Calculated properties

HSE06 hybrid DFT predicts that tetragonal Ta3In (P4/mmm) has a wavenumber of the lowest-lying optical phonon at the Brillouin zone centre (negative if imaginary) of 112.3 1/cm.

r2SCAN meta-GGA gives rhombohedral GeSi11C2 (R3m) (-2.4% [0001] uniaxial strain, lateral dimensions fixed) a wavenumber of the lowest-lying optical phonon at the Brillouin zone centre (negative if imaginary) of 61.60 1/cm.